Simulation summary

crystal	method	d$_{TS}$(Nb-Br), breaking bond [Å]	TS imaginary mode frequency with a frozen slab (absolute value) [cm-1]	q$_{Bader}$(ads) at the TS [e]	ZPE correction to the forward barrier [eV]
surface decomposition of NbBr$_{2}$* to NbBr* + Br* on the Si termination of NbSi$_{2}$(10$\bar{1}$2)	rev-vdW-DF2	3.42	22	-0.03	-0.01